With r²SCAN, we obtain for the Σ11 (113)[1-10] symmetric tilt grain boundary in fcc Cu (extension normal to the interface at 0 K, in-plane cell vectors frozen, 22-site bicrystal, minimum width 2.5 Å, interfaces 12 Å apart, 450 eV kinetic energy cutoff, strain relative to the solute-free bicrystal length, tensile stress positive) a normal stress σ at a strain of 18% of 21.4 GPa and a normal stress σ at a strain of 21% of 22.3 GPa.

Calculations on gas-phase CO⁺ formation via e⁻ + HfCl4(CO) → HfCl4 + CO⁺ + 2e⁻ with ωB97M-V//ωB97X-D3(BJ) (remark: not checked against measurements) yield a thermodynamic energy threshold E_thr at 0 K of 14.44 eV.

Calculations on the gas-phase dissociative ionization e⁻ + Si(GeH3)(OMe)3 → Si(GeH3)(OMe)2 + OCH3⁺ (rearranged) + 2 e⁻ with ωB97M-V//ωB97X-D3(BJ) (remark: not checked against measurements) yield a thermodynamic energy threshold E_thr at 0 K of 12.23 eV.

Calculations on molecular O2 trapped interstitially in an amorphous In/Ga/Zn oxide, In:Ga:Zn = 2:3:1 (E_F = E_C, O2 gas reference) with HISS (remark: a learned potential made the glass; not checked against measurements, and a related check on crystals missed; without dispersion) yield a standard deviation of the energy of formation at charge 0 across sites neighbouring voids of 0.41 eV, a standard deviation of the energy of formation at charge -1 across sites neighbouring voids of 0.42 eV and a standard deviation of the energy of formation at charge -2 across sites neighbouring voids of 0.32 eV.

With HSE06 on r²SCAN+rVV10 geometries, we obtain for an unsupported 4-cation-layer (101) slab cleaved from ferroelectric o-HfO2 (Pca21) (P along [001], double-sided H2O adsorption (3 per face) with 1 H⁺ removed at P+ and re-adsorbed at P−, all per 36 Å² cell) (remark: not checked against measurements; sensitive to the arrangement of H; the k-mesh can miss a band edge) an ionization potential of the positively poled surface of 7.66 eV, an IP (P⁻ surface) of 6.40 eV, an electron affinity (positive polarization face) of 2.13 eV, a χ (P⁻ surface) of 0.87 eV and a computed band gap E_g (counting any surface states) of 5.53 eV.

Calculations on the aqueous-phase reaction of F⁻ with the titanium silicate model cluster Si(OH)3–OTi(OH)3 that breaks the Si–O bond (1 M etchant, 3 more waters treated explicitly, associative channel) with LC-ωPBE-D3(BJ)/SMD//B3LYP-D4 (remark: this method missed its lab check; includes the metal's uptake of water; the metal may hold too few waters; forms with a further bridge, which can be much lower, were left out) yield a Gibbs free energy of the reactant complex relative to the separated reactants at 25 °C of 1.2 kJ mol⁻¹, a first transition-state free energy referenced to the reactants at infinite separation (silicon–fluorine bond formation, 25 °C) of 39.7 kJ mol⁻¹, a free energy ΔG of the reaction intermediate referenced to infinitely separated reactants (adduct, 25 °C) of 16.2 kJ mol⁻¹, a ΔG_TS2 relative to the free reactants (Si-O breaking, T = 25 °C) of 49.2 kJ mol⁻¹ and a ΔG of the product complex vs. separated reactants (25 °C) of 19.3 kJ mol⁻¹.

With r²SCAN+rVV10//rev-vdW-DF2, we obtain for the reaction Ru(cod)(CO)3* → Ru(cyclo[CCH2CH2CHCHCH2CH2CH])(CO)3* + H* on Ru(0001) (cod: 1,5-cyclooctadiene) (remark: the same calculation in rev-vdW-DF2 missed its lab check) a transition-state level on the energy profile, with the gas-phase reactant as zero of -4.44 eV.

Calculations on the gas-phase reaction GaF3(AsH3) → GaF3 + AsH3 with a collision-limit estimate on ωB97M(2)//PBE0-D3(BJ) (remark: not checked against measurements) yield an upper limit of log10 k∞ (k∞ in s⁻¹) at 200 °C of 9.0, an upper limit of log10 k∞ (k∞ in s⁻¹) at 300 °C of 10.3 and an upper limit of log10 k∞ (k∞ in s⁻¹) at 400 °C of 11.3.

With HSE06-D3(BJ)//r²SCAN+rVV10, we obtain for the reaction SiHCl3(g) → SiHCl2* + Cl* (dissociative adsorption) at two neighbouring atoms of a step's edge (bare Si and bare Si) on H-covered Si(001)-(2×1) with unrebonded SB step edges, apart from the reacting sites (surface cell area 4.73 nm²) (remark: r2SCAN+rVV10 missed its lab check on barriers; a higher saddle may lie on the way; a spin crossing wasn't calculated) a ΔE‡ (from the adsorbed state) of 0.57 eV, an E_TS relative to separated reactants of -0.01 eV, a reverse activation barrier E_a(rev) of 2.62 eV and an effective energy barrier (largest climb from any state to any later state on the path) of 0.57 eV.

Calculations on the reaction BHCl* → BH* + Cl* on W(110) with rev-vdW-DF2 (remark: not checked against measurements) yield a ΔE_rxn (species adsorbed separately) of -0.79 eV.

Calculations on a surface Co atom (bonded to 9 Co, and to In of the adsorbate; level with the adsorbate-free surface's top heavy atom; one of 3 alike) beside reacted InMe3 (split into CH3In (on Co) and 2 × CH3 (on Co)) on bare Co(0001) (coverage 1.19 per nm²) with r²SCAN ΔSCF on r²SCAN+rVV10 geometries (remark: its lab check passed, but had no case like this; other products may be lower; about the mean of a spin-split line) yield a Co 2p3/2 core-level shift with respect to the substrate line of -0.09 eV, an initial-state component of the Co 2p3/2 binding energy shift with respect to the substrate line of -0.12 eV and a Co 2p3/2 core-level shift from the substrate line (final-state part only) of 0.03 eV.

Calculations on the gas-phase dissociative ionization e⁻ + CH2(SiMe3)2 → (CH3)3SiCH2Si(CH2)(CH3)2⁺ (rearranged) + H + 2 e⁻ (parent molecule: bis(trimethylsilyl)methane) with r²SCAN-D4//ωB97X-D3(BJ) (remark: not checked against measurements) yield a thermodynamic energy threshold E_thr at 0 K of 10.01 eV.